Task: estimate the r²SCAN result for IrSi3As2 (space group P1) (remark: signs depend on the cell's orientation).
Answer: EO coefficient r33 3.24 pm/V, EO coefficient r31 1.54 pm/V, EO coefficient r53 1.41 pm/V, EO coefficient r21 0.48 pm/V, EO coefficient r11 0.38 pm/V and EO coefficient r23 0.36 pm/V

Q: What does r²SCAN+rVV10 give for GeAsP (space group P21) (at 300 K)?
A: The phonon frequency below which 50% of the heat is carried is 41 1/cm and the phonon frequency below which 90% of the heat is carried is 93 1/cm.

Q: What does r²SCAN+rVV10 give for Rb2KH3 (space group Immm)?
A: The mean phonon frequency ⟨ω⟩ for Rb atoms is 66 1/cm, the mean phonon frequency ⟨ω⟩ for K atoms is 98 1/cm and the mean phonon frequency ⟨ω⟩ for H atoms is 590 1/cm.

Q: What does HSE06 + spin-orbit coupling give for electron transport in calcium tungsten oxide Ca3WO6 (space group R-3)?
A: The Seebeck coefficient at 300 K and a carrier concentration of 1e+18 cm⁻³ is -666 uV/K, the Seebeck coefficient at 300 K and a carrier concentration of 1e+19 cm⁻³ is -467 uV/K, the Seebeck coefficient at 300 K and a carrier concentration of 1e+20 cm⁻³ is -272 uV/K and the Seebeck coefficient at 300 K and a carrier concentration of 1e+21 cm⁻³ is -93 uV/K.

Q: What does r²SCAN+rVV10 give for the tantalum telluride TaTe4 (space group P4/ncc)?
A: The averaged Ta self-IFC is 218 N/m and the averaged Te self-IFC is 104 N/m.

Task: estimate the r²SCAN result for the sodium barium iridium hydride NaBaIrH6 (space group F-43m).
Answer: optical permittivity ε_opt 3.47, lattice contribution to the static dielectric constant 5.81, optical refractive index 1.86, birefringence Δn 0.000, normal-incidence reflectivity from ε∞ 0.091 and electronic polarizability 12.7 Å³ per formula unit

Task: estimate the r²SCAN result for Ba2GaHP4O14 (space group P-1).
Answer: calculated direct band gap 6.31 eV

Task: estimate the r²SCAN result for InSb4F13 (space group I-4).
Answer: phonon cut-off frequency ν_max 582 1/cm and highest long-wavelength LO phonon frequency ωLO 582 1/cm

Task: estimate the r²SCAN and HSE06 result for MnAl2Se2S2 (space group C2).
Answer: piezoelectric stress coefficient e33 maximized over crystal orientation 0.17 C/m2, largest longitudinal piezoelectric charge coefficient 2.8 pC/N, maximum shear piezoelectric response d_shear 7.3 pC/N, absolute value of the hydrostatic piezoelectric charge coefficient 0.1 pC/N, largest longitudinal piezoelectric voltage constant 42.6 mV m/N and largest squared electromechanical coupling coefficient for thickness vibration 0.5 %

Q: What does r²SCAN give for the lithium copper oxide Li3CuO3 (space group P4_2/mnm) (calculated at 300 K)?
A: The median phonon mean free path for heat conduction is 53 nm, the κ-weighted median phonon speed is 3.3 km/s and the median lifetime of the phonons responsible for heat conduction is 13 ps.

Q: What does r²SCAN give for the potassium mercury oxide K2HgO2 (space group I4/mmm)?
A: The dominant Raman mode frequency is 621 1/cm, the percent of the area under the Raman spectrum due to the strongest band is 62, the absolute Raman scattering efficiency of the strongest line is 230 ×10⁻⁹ per cm per sr, the spectrally integrated Raman efficiency (all bands) is 370 ×10⁻⁹ per cm per sr and the average high-frequency dielectric constant ε∞ is 2.98.

Q: What does r²SCAN give for the barium indium gallium oxide Ba2InGaO5 (space group Imma) (calculated at 300 K)?
A: The phonon frequency below which 50% of the heat is carried is 66 1/cm and the phonon frequency below which 90% of the heat is carried is 408 1/cm.

Task: estimate the r²SCAN+U and HSE06 result for the scandium zirconium molybdenum oxide ScZrMoO6 (space group P4_2nm).
Answer: piezoelectric stress coefficient e33 maximized over crystal orientation 0.22 C/m2, largest longitudinal piezoelectric charge coefficient 1.1 pC/N, maximum shear piezoelectric response d_shear 1.4 pC/N, absolute value of the hydrostatic piezoelectric charge coefficient 0.2 pC/N, largest longitudinal piezoelectric voltage constant 3.3 mV m/N and largest squared electromechanical coupling coefficient for thickness vibration 0.0 %

Q: What does r²SCAN+rVV10 give for the mercury beryllium telluride HgBeTe2 (space group Pna2_1)?
A: The vibrational contribution to the free energy at 50 K is 31 meV atom⁻¹, the vibrational contribution to the free energy at 100 K is 24 meV atom⁻¹, the vibrational contribution to the free energy at 200 K is -1 meV atom⁻¹, the vibrational contribution to the free energy at 298 K is -37 meV atom⁻¹, the vibrational contribution to the free energy at 600 K is -189 meV atom⁻¹ and the vibrational contribution to the free energy at 1000 K is -449 meV atom⁻¹.

Q: What does r²SCAN give for hauerite (MnS2) (calculated at 300 K)?
A: The size of cubic forces relative to harmonic forces in per cent for classical thermal motion is 21, the Γ_4ph as a percentage of Γ_total for heat-carrying phonons is 6 and the off-diagonal contribution to lattice thermal conductivity in percent is 5.

Task: estimate the r²SCAN result for Pb2ZnF6 (space group P42/ncm) (remark: has imaginary modes).
Answer: most imaginary phonon frequency -62 1/cm and phonon cut-off frequency ν_max 510 1/cm

Task: estimate the r²SCAN result for the nickel oxide NiO2 (space group P6_3mc) (remark: signs depend on the cell's orientation).
Answer: second harmonic generation (SHG) coefficient d31 -5.42 pm/V and second harmonic generation (SHG) coefficient d33 1.25 pm/V

Q: What does r²SCAN give for intermetallic LuNiPb (space group P-62m)?
A: The dω_max/dP is 4.2 cm-1/GPa, the mode Grüneisen parameter γ of the highest optical phonon is 2.34, the min. Grüneisen γ (modes ≥ 50 cm-1) is 1.2 and the K is 97 GPa.

Q: What does r²SCAN give for the barium iridium hydride Ba3Ir2H12 (space group P-3m1)?
A: The averaged Ba self-IFC is 75 N/m, the averaged Ir self-IFC is 506 N/m and the averaged H self-IFC is 92 N/m.

Q: What does r²SCAN give for La6MgGe2S14 (space group P3) (remark: without LO-TO splitting)?
A: The highest Γ-point phonon frequency is 427 1/cm.

Q: What does r²SCAN give for SrLu2O4 (space group Pnma)?
A: The strongest infrared line wavenumber is 264 1/cm, the intensity of the strongest infrared line is 1794 km/mol, the infrared intensity sum is 5205 km/mol and the highest polar longitudinal optical phonon frequency is 624 1/cm.

Task: estimate the r²SCAN result for the inner-shell 2p electrons of Si atoms in barium platinum silicide BaPtSi (space group P2_13) (reference: silicon, in space group 227).
Answer: binding energy relative to the Fermi level 98.52 eV, core-level ΔEb -0.27 eV, initial-state term of the binding energy shift ΔEB 0.15 eV and core-level shift due to final-state effects -0.42 eV

Q: What does r²SCAN give for the scandium gallium oxide ScGaO3 (space group R-3)?
A: The static k value is 17.2.

Q: What does r²SCAN+U give for the lanthanum manganese gallium oxide La2MnGaO6 (space group P2_1/c)?
A: The rms displacement of Ga along the a axis at 298 K is 0.062 Å, the root-mean-square displacement of gallium atoms along b at 298 K is 0.063 Å, the root mean square atomic displacement (Ga, ∥ c, 298 K) is 0.058 Å, the rms displacement of O along the a axis at 298 K is 0.081 Å, the root-mean-square displacement of oxygen atoms along b at 298 K is 0.086 Å and the root mean square atomic displacement (O, ∥ c, 298 K) is 0.084 Å.